{"compound": "Ga2AlBP4", "space_group": "P3m1", "system": "+3% biaxial strain in the (10-10) plane", "method": "hybrid DFT (HSE06)", "softest optical mode frequency at q = 0 (negative if unstable) [cm^-1]": 76.25}
{"compound": "monoclinic ZnSiPSb", "space_group": "Cc", "system": "+1.5% biaxial strain in the (001) plane, other dimensions held", "method": "DFT-PBEsol", "softest optical mode frequency at q = 0 (negative if unstable) [cm^-1]": 70.30}
{"compound": "W2SiP", "space_group": "P4mm", "method": "DFT-PBEsol", "density of states within about 0.2 eV of the Fermi energy [states/eV per atom]": 0.283, "mean carrier speed at the Fermi energy [10⁵ m/s]": 6.393, "Hill-averaged shear modulus GH [GPa]": 174.1, "polycrystalline Young's modulus (Hill) [GPa]": 425.4, "elastic stiffness coefficient c11 [GPa]": 431.6, "elastic stiffness coefficient c12 [GPa]": 180.6}
{"compound": "delafossite ScCuO2", "space_group": "R-3m", "method": "SevenNet-0 (machine-learned potential)", "E_f [eV/atom]": -2.41}
{"compound": "hexagonal MoN", "space_group": "P63/mmc", "expt.": "MoN (hexagonal): density 9.18 g/cm³ (theoretical (full) density)", "method": "DFT (r2SCAN)", "lattice parameter a [Å]": 2.846, "cell length c [Å]": 11.39, "theoretical density [g/cm³]": 9.141, "⟨dNN⟩ [Å]": 2.156, "shortest bond length from N to its first coordination sphere [Å]": 2.138, "distance from N to its farthest first-shell neighbor [Å]": 2.211}
{"compound": "ZnMoN2", "space_group": "P63/mmc", "method": "TASK", "hole eff. mass (directional harmonic avg.) [m_e]": 0.749}
{"compound": "cubic MgIrCuGa", "space_group": "F-43m", "method": "rVV10+SOC", "remark": "without LO-TO splitting", "highest optical phonon frequency at Γ [cm^-1]": 296}
{"compound": "Mg2Cd3S5", "space_group": "R-3m", "system": "+2% biaxial strain in the (10-10) plane, other dimensions held", "method": "DFT-PBEsol", "E_strain [meV/atom]": 8.509, "average in-plane stress (σxx + σyy)/2 (tensile > 0) [GPa]": 3.456}
{"compound": "tetragonal LaFe2In2B", "space_group": "P4/mmm", "method": "DFT-PBEsol", "B0 [GPa]": 125}
{"compound": "SrGaPO", "space_group": "P3m1", "method": "DFT-PBEsol", "remark": "without LO-TO splitting", "highest optical phonon frequency at Γ [cm^-1]": 554}
{"compound": "MgTa2O6", "space_group": "P42/mnm", "system": "+1.6% uniaxial strain along [110]", "method": "MACE-MPA-0+D3(BJ) (machine-learned potential)", "E_strain [meV/atom]": 3.128, "σ (uniaxial, tension positive) [GPa]": 5.339}
{"compound": "tetragonal TaCo2Ga", "space_group": "I4/mmm", "method": "DFT (LDA)", "total magnetic moment per atom [μB per atom]": 0.39}
{"compound": "cubic Ru2Si", "space_group": "Fm-3m", "method": "DFT (LDA)", "density of states within about 0.2 eV of the Fermi energy [states/eV per atom]": 1.066, "mean carrier speed at the Fermi energy [10⁵ m/s]": 5.149}
{"compound": "tetragonal Mn2AlGe", "space_group": "I4mm", "method": "DFT (LDA)", "softest optical mode frequency at q = 0 (negative if unstable) [cm^-1]": 113.6}
{"compound": "MgZnS2", "space_group": "P3m1", "system": "at 8 GPa", "method": "DFT-PBEsol", "volume [Å³/atom]": 18.9}
{"compound": "trigonal SrAg2Te2", "space_group": "P-3m1", "method": "WC", "E_f [eV/atom]": -0.71}